Simulation summary

Q: What does r2SCAN+rVV10 give for SF6 on clean In0.5Ga0.5As(110) (coverage 0.69 per nm², intact) (remark: the alloy is an ordered stand-in; at best metastable, as a reacted form is lower in r2SCAN+rVV10)?
A: The shortest adsorbate-surface F(ads)···In(surf) contact (non-bonded) is 2.83 Å and the largest S-F bond length change, adsorbed minus free molecule is 0.024 Å.